* SiO2(101) (α-cristobalite, 4.9 single SiOH/nm²), reaction BuSH → SBu* + H* (by S-H scission, opening one of the surface's Si-O bonds; BuSH = butanethiol), 1.63 nm² cell, gas at 10 Pa: transition-state theory on optB88-vdW//r²SCAN+rVV10 (remark: r2SCAN+rVV10 missed its lab check on sticking probabilities; the product can fall back, so it assumes a further step that takes 1 s; with estimated vibrations) log10 of the net rate per site in s⁻¹, ignoring competing reactions (150 °C) -25.5, log10 of the net rate per site in s⁻¹, ignoring competing reactions (250 °C) -23.5, log10 of the net rate per site in s⁻¹, ignoring competing reactions (350 °C) -22.1, log10 of the net rate per site in s⁻¹, ignoring competing reactions (450 °C) -21.1
* amorphous HfO2 with 6.7 OH per 100 Å² of surface, reaction O-[C3H9Si]* + Hf(NMe2)4 → O-Hf(NMe2)3* + [C3H9Si]NMe2 (Hf(NMe2)4 = tetrakis(dimethylamido)hafnium) at a full inhibitor layer of hexamethyldisilazane (bound by SiMe3(NHSiMe3) + H* → SiC3H9* + SiC3H11N; 2.5 per nm²), less one molecule per cell,, 1.19 nm² cell, gas at 10 Pa: transition-state theory on rev-vdW-DF2//r²SCAN+rVV10 (remark: not checked against measurements; from a constrained structure, not a true saddle; one patch of a glass that a learned potential made; other bonds change too; with estimated vibrations) log10 of the net rate per site in s⁻¹, ignoring competing reactions (150 °C) -10.4, log10 of the net rate per site in s⁻¹, ignoring competing reactions (250 °C) -9.9, log10 of the net rate per site in s⁻¹, ignoring competing reactions (350 °C) -9.5
* amorphous Si3N4 with surface densities of 4.3 NH2 and 4.3 NH per nm², reaction [CHO2]* + Ru(EtCp)2 → EtCp* + [CHO2]Ru(EtCp) (Ru(EtCp)2 = bis(ethylcyclopentadienyl)ruthenium) at a full inhibitor layer of HCOOH (bound by HCOOH + NH2* → CHO2* + NH3; 4.3 per nm²), 1.16 nm² cell, gas at 10 Pa: transition-state theory on optB88-vdW//r²SCAN+rVV10 (remark: not checked against measurements; a higher saddle may lie on the way; from a constrained structure, not a true saddle; its edge-sharing tetrahedra may be unusually reactive; one patch of a glass that a learned potential made; the slab has a lower form; with estimated vibrations) log10 of the net rate per site in s⁻¹, ignoring competing reactions (150 °C) -36.1, log10 of the net rate per site in s⁻¹, ignoring competing reactions (250 °C) -29.1, log10 of the net rate per site in s⁻¹, ignoring competing reactions (350 °C) -24.6
* bare Ru(0001) slab, reaction HfCl4 → HfCl3* + Cl* at a full inhibitor layer of butylphosphonic acid (bound by BuPO3H2 → PC4H10O3* + ½ H2; 5.7 per nm²), less one molecule per cell,, 1.57 nm² cell, gas at 10 Pa: transition-state theory on optB88-vdW//r²SCAN+rVV10 (remark: not checked against measurements; from a constrained structure, not a true saddle; the inhibitors move aside, over an unknown barrier; the reference layer relaxed to a lower form; the top may be a constrained point on the way into the layer; with estimated vibrations) log10 of the net rate per site in s⁻¹, ignoring competing reactions (150 °C) -18.1, log10 of the net rate per site in s⁻¹, ignoring competing reactions (250 °C) -14.6, log10 of the net rate per site in s⁻¹, ignoring competing reactions (350 °C) -12.1
* amorphous Al2O3 surface with 7.2 OH groups per nm² after chemisorption of Mo(C6H6)2 as Mo(C6H6)* with elimination of C6H6, reaction Mo(C6H6)* + H2 → MoH(C6H6·H)*, 1.11 nm² cell, gas at 10 Pa: transition-state theory on optB88-vdW//r²SCAN+rVV10 (remark: not checked against measurements; a lower path may exist; one patch of a glass that a learned potential made; the precursor's own reaction is doubtful; the product can fall back, so it assumes a further step that takes 1 s; the slab has a lower form; with estimated vibrations) log10 of the net rate per site in s⁻¹, ignoring competing reactions (150 °C) -13.8, log10 of the net rate per site in s⁻¹, ignoring competing reactions (250 °C) -13.3, log10 of the net rate per site in s⁻¹, ignoring competing reactions (350 °C) -13.0, log10 of the net rate per site in s⁻¹, ignoring competing reactions (450 °C) -12.7